When CsMnCl3·2H2O [Pcca] is calculated with r²SCAN+U, the separation of the two highest valence bands in the VBM spin channel is 0.00 eV. We ran DFT-r2SCAN on rhombohedral Ni5ScSn5Zr4 [R3m, #160] and found that its λ_dip (reflectance) is 530 nm and its reflectivity at the dip is 44 %. When tetragonal MgMnS4Zn2 [I-42m, #121] is calculated with DFT-r2SCAN, the single-crystal elastic constant C11 is 87.8 GPa, the single-crystal elastic constant C12 is 58.6 GPa, the single-crystal elastic constant C13 is 58.8 GPa, the single-crystal elastic constant C33 is 93.4 GPa, the single-crystal elastic constant C44 is 34.9 GPa and the single-crystal elastic constant C66 is 38.5 GPa. When ScNbW4 [F-43m] is calculated with DFT-r2SCAN, the unscreened plasma frequency is 4.55 eV, the root-mean-square Fermi velocity is 6.47 ×10⁵ m/s and the ρλ is 16.6 ×10⁻¹⁶ Ω m². We ran DFT-r2SCAN on the 121Sb Mössbauer spectrum of CaPd6Sb4 [P-6m2] and found that its site-averaged isomer shift δIS (rel. to InSb) is 0.94 mm/s. We ran r²SCAN with spin–orbit coupling on CsBeI3 [C2/m] and found that its r2SCAN Eg w/ SOC is 4.37 eV. We ran DFT-r2SCAN on Mg2CuGa3 [Pmm2] and found that its G-modulus is 19.3 GPa, its modulus of elasticity in tension is 52.6 GPa, its lateral contraction ratio ν is 0.36, its density is 5.19 g/cm³, its bulk modulus under hydrostatic loading is 57.5 GPa and its universal anisotropy factor AU is 5.4. We ran DFT-r2SCAN on orthorhombic AlAuZn [Fddd, #70] and found that its g(EF) is 0.31 per eV per atom. When Tl2LaHoS4 [P2/m] is calculated with r²SCAN+rVV10 shifted to the HSE06 gap (remark: 4f levels left out), the calculated blueshift of the absorption onset from the bandgap is 0.98 eV, the direct absorption onset at α = 10 μm⁻¹ is 3.73 eV, the 589 nm absorption coefficient due to k-conserving transitions is 0.00 per μm and the photovoltaic efficiency limit of a 0.5 μm film from direct optical transitions is 3.2 %. We ran DFT-r2SCAN on triclinic CePt5Sb [P-1, #2] and found that its largest local spin moment inside an integration sphere is 0.84 μ_B. We ran r²SCAN+rVV10 on triclinic C20H16Cl2O4S2 [P-1, #2] and found that its average Bader volume per C atom is 10.3 Å^3, its average Bader volume per H atom is 6.1 Å^3, its average Bader volume per O atom is 17.6 Å^3, its average Bader volume per S atom is 6.9 Å^3 and its average Bader volume per Cl atom is 30.6 Å^3. When tetragonal NSc2SnY [P4/mmm, #123] is calculated with DFT-r2SCAN, the total DOS at the Fermi energy calculated with SOC is 0.68 per eV per atom. We ran r²SCAN with spin–orbit coupling on tetragonal AlBa2FO3 [P4/nmm, #129] and found that its r2SCAN Eg w/ SOC is 3.41 eV. We ran r²SCAN+U on orthorhombic O3Rb2V [Cmcm, #63] and found that its effective valence band density of states (300 K) is 2.8e+21 cm^-3, its separation of the two highest valence bands in the VBM spin channel is 0.00 eV and its energy distance to the opposite-spin VBM is 1.89 eV. We ran DFT-r2SCAN on orthorhombic InLuRh [Pnma, #62] and found that its average Bader volume per Lu atom is 15.4 Å^3, its average Bader volume per Rh atom is 24.7 Å^3 and its average Bader volume per In atom is 20.7 Å^3. We ran DFT-r2SCAN on TaNbPd4 [Pmmm] and found that its single-crystal elastic constant C44 is 125 GPa, its single-crystal elastic constant C55 is 56.2 GPa and its single-crystal elastic constant C66 is 119 GPa.